Formula	Symmetry	Case	Method	Remark	Result
amorphous SiO2 with 4.1 OH per nm²	-	inhibitor layer of isopropanol (bound by iPrOH → C3H7O* + H*, opening a bond of the surface), 1.45 nm² cell	ωB97M-V//r²SCAN+rVV10	r2SCAN+rVV10 missed its lab check on layers' densities and losses; one patch of a glass that a learned potential made; sensitive to the site; the slab has a lower form; this layer may not form	incremental reaction energy per molecule from 0 to 0.7 molecules per nm² -1.42 eV
gas-phase ion-pair formation e⁻ + Te(tBu)F → TeF⁻ + tBu⁺ + e⁻	-	-	B2GP-PLYP-D3(BJ)//ωB97X-D3(BJ)	not checked against measurements	thermodynamic energy threshold E_thr at 0 K 6.76 eV
amorphous InGaZnO4 with 6.9 OH per nm²	-	C atom (in C5H8InO3; bonded to H and 2 C) of the adsorbed product of the step O-In(acac)2* + H2O → O-In(OH)(acac)* + Hacac (earlier: In(acac)3 binds at O-H and loses acac as Hacac), coverage 0.86 per nm²	r²SCAN ΔSCF on r²SCAN+rVV10 geometries	not checked against measurements; one small patch, and a learned potential made the glass; the surface is metastable, as it has a lower form; the product may have lower forms	core-level C 1s binding-energy shift (relative to C bonded to H and 2 C in gaseous In(acac)3) -0.56 eV; initial-state part of the C 1s shift (relative to C bonded to H and 2 C in gaseous In(acac)3) 0.30 eV; final-state (screening) part of the C 1s shift (relative to C bonded to H and 2 C in gaseous In(acac)3) -0.86 eV
the reaction Mo((CH3)3CN)2(CH3NCH2)(N(CH3)2)* → Mo((CH3)3CN)2(N(CH3)2)* + CH3NCH2* on Mo(110)	-	-	r²SCAN+rVV10//rev-vdW-DF2	this method puts whole depositions too far uphill	ΔE_r (each adsorbed species calculated separately) -1.10 eV
Si2H6 on Rh(111) in the presence of preadsorbed acac (1.9 ligands/nm²)	-	1.57 nm² cell, acac: acetylacetonate	optB88-vdW//rev-vdW-DF2	the same calculation in rev-vdW-DF2 missed its lab check on clean surfaces; an adsorbed state may be short-lived; only a state on top of the layer, and a chemisorbed one may have been missed; it may split as it lands	surface binding energy of the adsorbate, E_b (negative if bound) -0.38 eV
electron-attachment-induced cleavage of vapor-phase TaCl5(NH3) into neutral TaCl4(NH3) and the atomic chlorine anion	-	-	B2GP-PLYP-D3(BJ)//ωB97X-D3(BJ)	not checked against measurements	thermodynamic energy threshold E_thr at 0 K 0.35 eV
amorphous In-Ga-Zn-O (In:Ga:Zn = 2:1:3)	-	O atom (bonded to 3 In and 1 Zn at 2.07 to 2.24 Å), non-defective cell, melt-quench realization 1	DFT (r2SCAN)	such values missed their lab check; a learned potential made the glass	¹⁷O NMR quadrupolar coupling parameter C_Q 3.04 MHz; asymmetry parameter of the nuclear quadrupole interaction 0.64
the gas-phase dissociative ionization e⁻ + LaCl2(OMe) → LaCl2 + OCH3⁺ (rearranged) + 2 e⁻	-	-	ωB97M-V//ωB97X-D3(BJ)	not checked against measurements	thermodynamic energy threshold E_thr at 0 K 12.21 eV
Cu (copper)	Fm-3m, cubic	Zr solute substituting for Cu at the edge dislocation with Burgers vector 1/2⟨110⟩, slip vector 1/2⟨110⟩ on (111), line sense along ⟨112⟩, one defect per 8.7 Å of dislocation length	DFT (PBEsol)	the same calculation in r2SCAN missed its lab check	defect–dislocation binding energy, positive for attraction 0.59 eV
gaseous SiBrI3	-	name: bromotriiodosilane	ωB97X-D3(BJ)	-	E_ZPE 0.127 eV; lowest harmonic vibrational frequency 65 cm^-1; largest harmonic wavenumber 490 cm^-1
Si vacancy with added H near the interface of SiO2 on the polar faces of 4H-SiC	-	3.2 Å from the SiO2/4H-SiC(0001) Si-face interface (interface 1), on the 4H-SiC side	HISS	one site in one model; a metastable level in HSE06; the defect moves or rebonds away from this site; a broken-symmetry spin state; the same calculation in HSE06 missed its lab check	thermodynamic charge-state transition energy (+1/0) measured from the valence band top of 4H-SiC 1.40 eV
polar orthorhombic HfO2 (space group Pca2_1) with 12.5% of the cations replaced by Lu and 12.5% by Nb	-	fully relaxed (zero stress), one Hf24Lu4Nb4O64 SQS realization, single ferroelectric domain, Voigt axes 1 ∥ long lattice vector and 3 ∥ P counted from fluorite	DFT (r2SCAN)	not checked against measurements	e33 -1.39 C m⁻²; e31 -2.32 C m⁻²; e32 -1.68 C m⁻²; e15 -0.38 C m⁻²; e24 0.73 C m⁻²